[rev-vdW-DF2//r2SCAN+rVV10] a-InGaZnO₄ (6.9 OH/nm²), reaction O-H* + HfCl4 → O-HfCl3* + HCl at a full inhibitor layer of aniline (bound by aniline + OH* → C6H6N* + H2O; 4.3 per nm²), less one molecule per cell,, surface cell area 1.16 nm² (remark: not checked against measurements; from a constrained structure, not a true saddle; one patch of a glass that a learned potential made; the slab has a lower form): transition-state energy referenced to the reactants at infinite separation = -0.13 eV, ΔE‡ (from the adsorbed state) = 0.91 eV, TS energy on the inhibited surface relative to that on the uninhibited surface, each at its best site = 1.31 eV